According to r2SCAN+rVV10, C10H8N2O5 (space group Ima2) has a mean Bader charge (C) of 0.61 e, a mean Bader charge (H) of 0.36 e, a mean Bader charge (O) of -1.25 e and a mean Bader charge (N) of -1.36 e.

According to r2SCAN+U, MgZn2Cr3O8 (space group R-3m) has an elastic constant (C11) of 333 GPa, an elastic constant (C12) of 137 GPa, an elastic constant (C13) of 116 GPa, an elastic constant (C33) of 305 GPa, an elastic constant (C44) of 70.1 GPa and an elastic constant (C14) of 18.9 GPa.